crystal	symmetry	system	theory	remark	result
moly disilicide (MoSi2)	I4/mmm	unsupported (001) film with a thickness of 0.78 nm, made, 6-atomic-layer slab, Si-terminated on both sides, unrelaxed spacing of 1.29 Å to the subsurface Mo layer, ordered Cl adlayer of 9.7 atoms/nm² on the top surface	PBEsol on rescaled r²SCAN geometries	this method missed its lab check on elements' work functions	WF (avg. of top and bottom faces) 4.80 eV
elemental rhodium (Rh)	Fm-3m	unsupported (111) film with a thickness of 1.1 nm, made, 5-atomic-layer slab, ordered F adsorption on the top side at a coverage of 8 × 10¹⁴ atoms/cm²	RPBE on rescaled r²SCAN geometries	this method missed its lab check on elements' work functions	WF (avg. of top and bottom faces) 5.76 eV
N(CH3)2-covered Ru/Si-terminated RuSi(110) in the CsCl structure	-	A = 0.97 nm²	rev-vdW-DF2	at best metastable in rev-vdW-DF2; a forced packing, past saturation	eΦ at an adsorbate coverage of 8.2 per nm² 3.46 eV; adsorbate Bader charge, averaged over the adlayer, at 8.2 adsorbates/nm² -0.31 e
an adlayer of CH3O on Mo(111)	-	1.2 nm² cell	rev-vdW-DF2	the surface itself rearranges; a forced packing, past saturation	eΦ at an adsorbate coverage of 14.1 per nm² 3.33 eV; adsorbate Bader charge, averaged over the adlayer, at 14.1 adsorbates/nm² -0.59 e
isolated Nb atom on unsupported graphene with a tetravacancy centred on one C site, its three neighbours also missing	-	adsorbed state, 68-atom supercell of the sheet	r²SCAN+rVV10	-	Φ (atom side) 4.79 eV
bare Ru(0001) surface	-	inhibitor layer of acetic acid (bound by AcOH → C2H3O2* + ½ H2), 0.6 molecules per nm² in a 1.57 nm² surface cell	r²SCAN+rVV10	-	surface work function 4.72 eV
bare CoSi2(111), ending in a Si-Co-Si trilayer	-	full inhibitor layer of (dimethylamino)trimethylsilane (bound by SiMe3(NMe2) → SiC5H14N* + H*), 1.10 nm² cell, 2.7 molecules per nm²	r²SCAN+rVV10	-	surface work function 3.86 eV
initially bare Ir(111), after adsorbing 15.7 N per nm²	-	0.76 nm² cell	r²SCAN+rVV10	a rebuilt layer, which a real surface needn't reach; this method missed its lab check on level shifts	work function (WF) 5.95 eV; change in work function from the unmodified surface 0.30 eV
Pd adatom on a free-standing 1H-TaS2 monolayer with a V_S2 column vacancy (top and bottom S of the same column missing)	-	adsorbed state, 46-atom supercell of the sheet	rev-vdW-DF2	-	Φ (atom side) 5.84 eV
pseudomorphic Ti on Rh(110)	-	3 monolayers	r²SCAN+rVV10	the slab's magnetism may be an artefact	work function (WF) 3.40 eV; nearest-neighbour distance between first-layer atoms and substrate Rh atoms 2.61 Å; Bader charge per atom in the first layer 1.05 e; absolute value of the Hirshfeld-projected spin moment per atom, top layer 0.55 Bohr magnetons; surface d-band center vs. EF, top layer 1.24 eV
RuAl (110) surface, bare before adsorption, with 1.0 × 10¹⁴ I atoms/cm² adsorbed	-	cell area 1.00 nm²	rev-vdW-DF2//r²SCAN+rVV10	its electronic state is in doubt; r2SCAN+rVV10 missed its lab check on level shifts; r2SCAN+rVV10's magnetism here may be an artefact	work function (WF) 4.87 eV; change in work function from the unmodified surface -0.06 eV
single Ti atom on freestanding 1T-TiS2 monolayer with two S vacancies at nearest sites on opposite faces	-	adsorbed state, 46-atom supercell of the sheet	r²SCAN+rVV10	-	Φ (atom side) 4.99 eV
initially bare Cu(111), after adsorbing 18.2 N per nm²	-	0.66 nm² cell	r²SCAN+rVV10	a rebuilt layer, which a real surface needn't reach; this method missed its lab check on level shifts	work function (WF) 4.85 eV; change in work function from the unmodified surface -0.10 eV
S-adsorbed Al(111) (θ = 1.2 S/nm², initially adsorbate-free surface)	-	cell area 0.83 nm²	r²SCAN+rVV10	this method missed its lab check on level shifts	work function (WF) 4.32 eV; change in work function from the unmodified surface 0.13 eV
adsorbate layer of NH on Mo5Si3(110) with Si termination	-	A = 1.01 nm²	rev-vdW-DF2	the surface itself rearranges	eΦ at an adsorbate coverage of 11.9 per nm² 2.33 eV; adsorbate Bader charge, averaged over the adlayer, at 11.9 adsorbates/nm² -1.38 e; eΦ at an adsorbate coverage of 13.9 per nm² 2.53 eV; adsorbate Bader charge, averaged over the adlayer, at 13.9 adsorbates/nm² -1.38 e; eΦ at an adsorbate coverage of 16.9 per nm² 2.77 eV; adsorbate Bader charge, averaged over the adlayer, at 16.9 adsorbates/nm² -1.38 e
TaSi2(10-12)-Si surface carrying an atomic Ta adlayer	-	A = 1.53 nm²	rev-vdW-DF2	the surface itself rearranges; lies above a mixture of thinner and denser layers in rev-vdW-DF2; may be far too high, as forms that rebuild the surface were set aside	eΦ at an adsorbate coverage of 5.9 per nm² 4.14 eV; adsorbate Bader charge, averaged over the adlayer, at 5.9 adsorbates/nm² 0.60 e; eΦ at an adsorbate coverage of 9.8 per nm² 4.00 eV; adsorbate Bader charge, averaged over the adlayer, at 9.8 adsorbates/nm² 0.46 e; eΦ at an adsorbate coverage of 15.7 per nm² 4.39 eV; adsorbate Bader charge, averaged over the adlayer, at 15.7 adsorbates/nm² 0.28 e
NiAl	Pm-3m	free-standing 0.61 nm thick (110) film, 3 atomic layers, with 8.6 N atoms/nm² adsorbed in an ordered layer on the top face	RPBE on rescaled r²SCAN geometries	this method missed its lab check on elements' work functions	WF (avg. of top and bottom faces) 5.12 eV
adsorbed CN layer on N-terminated ε-phase TaN(10-11)	-	A = 1.12 nm²	rev-vdW-DF2	-	eΦ at an adsorbate coverage of 0.9 per nm² 4.51 eV; adsorbate Bader charge, averaged over the adlayer, at 0.9 adsorbates/nm² -1.40 e; eΦ at an adsorbate coverage of 1.8 per nm² 4.75 eV; adsorbate Bader charge, averaged over the adlayer, at 1.8 adsorbates/nm² -1.26 e; eΦ at an adsorbate coverage of 3.6 per nm² 5.14 eV; adsorbate Bader charge, averaged over the adlayer, at 3.6 adsorbates/nm² -1.33 e
single Rh atom on freestanding 1T-TiS2 monolayer with two S vacancies at nearest sites on opposite faces	-	adsorbed state, 46-atom supercell of the sheet	r²SCAN+rVV10	-	Φ (atom side) 5.56 eV
TiSi	Pnma	free-standing 0.76 nm diameter [100] nanowire, 20 atoms per repeat, as Ti10Si10	PBEsol on rescaled r²SCAN geometries	this method missed its lab check on elements' work functions; counted from a Fermi level inside its gap	WF 3.96 eV
Ni on W(110) in pseudomorphic registry	-	3 ML	r²SCAN+rVV10	-	work function (WF) 4.57 eV; nearest-neighbour distance between first-layer atoms and substrate W atoms 2.47 Å; Bader charge per atom in the first layer -0.26 e; absolute value of the Hirshfeld-projected spin moment per atom, top layer 0.90 Bohr magnetons; surface d-band center vs. EF, top layer -1.50 eV
Si/Ti-terminated (131) surface of C54-type TiSi2 with an adsorbed NH layer (lattice constants a < b < c)	-	A = 1.11 nm²	rev-vdW-DF2	the surface itself rearranges	eΦ at an adsorbate coverage of 10.9 per nm² 2.83 eV; adsorbate Bader charge, averaged over the adlayer, at 10.9 adsorbates/nm² -1.44 e; eΦ at an adsorbate coverage of 12.7 per nm² 2.93 eV; adsorbate Bader charge, averaged over the adlayer, at 12.7 adsorbates/nm² -1.43 e; eΦ at an adsorbate coverage of 14.5 per nm² 2.89 eV; adsorbate Bader charge, averaged over the adlayer, at 14.5 adsorbates/nm² -1.45 e
initially bare W(110), after adsorbing 4.7 F per nm²	-	0.85 nm² cell	rev-vdW-DF2//r²SCAN+rVV10	r2SCAN+rVV10 missed its lab check on level shifts	work function (WF) 5.13 eV; change in work function from the unmodified surface 0.13 eV
tantalum monophosphide (TaP)	I41md	unsupported (100) film with a thickness of 1.16 nm, made, 7 monolayers	PBEsol on rescaled r²SCAN geometries	this method missed its lab check on elements' work functions	WF 4.77 eV